| Formula | Symmetry | System | Theory | Remark | Result | measured |
|---|---|---|---|---|---|---|
| monoclinic FeNbO4 | P2/c | - | r2SCAN+U | - | G 79 GPa; tensile modulus 210 GPa | - |
| Tb4YN3 | R-3m | - | r2SCAN | - | formation energy -1.42 eV atom⁻¹ | - |
| rhombohedral CdGaAsTe | R3m | - | HSE06 | - | calculated density 5.60 g/cm³; formation energy ΔE<sub>cp</sub> relative to the most competing phases 133 meV/atom | - |
| HoScGa | Pnma | - | r2SCAN | - | cell volume per atom 23.5 Å^3/atom | - |
| trigonal Ba<sub>3</sub>MgTa<sub>2</sub>O<sub>9</sub> | P-3m1 | temperature: 300 | Boltzmann equation in PET-MAD, on a structure that the potential relaxed and DFT didn't | - | coherence fraction κ<sub>C</sub>/κ<sub>L</sub> at 300 K (MLIP, BTE) 7.05 %; four-phonon scattering fraction for heat-carrying phonons at 300 K (BTE, MLIP) 4.7 %; phonon MFP at 50% of cumulative κ<sub>L</sub> at 300 K from the Boltzmann transport equation with an MLIP 24.0 nm; a-axis lattice thermal conductivity at 300 K (BTE, machine-learned potential) 6.46 W/(m·K); lattice thermal conductivity κ<sub>b</sub> at 300 K from BTE calculations with an ML potential 6.46 W/(m·K); c-axis phonon thermal conductivity κ<sub>ph</sub> at T = 300 K (Boltzmann transport equation, MLFF) 6.10 W/(m·K) | - |
| tetragonal Ba<sub>4</sub>SrO<sub>4</sub> | I4/m | (1 0 0) surface | r2SCAN | - | γ<sub>surf</sub> 0.28 J/m^2 | - |
| orthorhombic GdMnCoCu<sub>3</sub> | Amm2 | - | phonons alone in PBEsol, with the spins held in order, at 300 K | - | phonon-limited electrical resistivity at 300 K 23.40 μΩ·cm; phonon-limited electron MFP at 300 K 11.8 nm | - |
| trigonal CaAl<sub>4</sub>As<sub>4</sub> | P-3m1 | - | r2SCAN, at 300 K with vibrations | - | phonon-corrected volume V at 300 K from the r2SCAN meta-GGA 23.38 Å^3/atom | - |
| monoclinic Ag<sub>2</sub>HgSiSe<sub>3</sub>S | Cm | - | r2SCAN+rVV10 with independent particles and HSE06's gap, at long wavelengths | - | IPA birefringence Δn(0) in the static limit 0.191; static refractive index in the independent-particle approximation 2.76 | - |
| trigonal InSiS<sub>3</sub> | P-31m | (0001) surface | r2SCAN+rVV10 | - | ionization energy 6.54 eV | - |
| monoclinic Ba(IO<sub>3</sub>)<sub>2</sub> | C2/c | - | r2SCAN | - | ε<sub>elec</sub> from r2SCAN 3.41 | - |
| orthorhombic HgAs<sub>4</sub> | P2<sub>1</sub>2<sub>1</sub>2<sub>1</sub> | temperature: 600, bands: hse06, carriers: electrons, doping: 19 | perturbation theory (r2SCAN) | - | optical dielectric constant (AMSET input) 14.2 | - |
| orthorhombic MgNb<sub>2</sub>O<sub>4</sub> | Pnnm | - | r2SCAN+U | - | magnetization M 0.00 μB per atom | - |
| rhombohedral BeInAsTe | R3m | - | r2SCAN+rVV10 | - | bulk modulus B 59 GPa | - |
| tetragonal Sr<sub>3</sub>Fe<sub>2</sub>O<sub>5</sub>Cl<sub>2</sub> | I4/mmm | (0 0 1) surface | r2SCAN+U | - | ionization energy 6.01 eV | - |
| GdYO2Se | P3m1 | - | r2SCAN | - | cell volume per atom 17.7 Å^3/atom | - |
| tetragonal Er<sub>5</sub>Ni<sub>2</sub>In | I4/mcm | - | r2SCAN | - | cell volume per atom 23.6 Å^3/atom | - |
| orthorhombic Hf<sub>7</sub>TaNi<sub>4</sub> | Imma | - | r2SCAN | - | G 50.2 GPa; tensile modulus 135 GPa | - |
| BaCeN2 | R-3m | - | r2SCAN | - | calculated density 6.77 g/cm³; formation energy ΔE<sub>cp</sub> relative to the most competing phases 36 meV/atom; cohesive energy per atom 5.14 eV atom⁻¹ | - |
| SrCaTa3NbSi8O28 | P1 | - | at 0 K, r2SCAN | - | largest clamped electro-optic coefficient 42.82 pm/V; maximum clamped n³r/ε (ε along the applied field) 11.07 pm/V; n³r^S in the optimum orientation 261.3 pm/V | - |
| Ba3Pb3Ti5SnO18 | Cm | - | r2SCAN | - | magnetization M 0.00 μB per atom | - |
| C40 TaSi<sub>2</sub> | P6<sub>4</sub>22 | (20-21) surface | r2SCAN | - | work function 4.43 eV | TaSi2 (P6222): work function = 4.71 eV (298 K) |
| monoclinic ScHf<sub>3</sub>S<sub>6</sub> | C2/m | - | r2SCAN+rVV10 | - | magnetization M 0.00 μB per atom | - |
| brownmillerite-type La<sub>2</sub>Co<sub>2</sub>O<sub>5</sub> | - | temperature: 300 | Boltzmann equation in r2SCAN+U | without scattering by spins | mean phonon thermal conductivity κ<sub>ph</sub> at 300 K calculated using r2SCAN with a Hubbard U correction 2.10 W/(m·K); r2SCAN+U BTE phonon thermal conductivity κ<sub>ph</sub> in the direction of poorest heat conduction at 300 K 1.81 W/(m·K); κ<sub>L</sub>,max/κ<sub>L</sub>,min at 300 K from the r²SCAN+U phonon BTE 1.33 | - |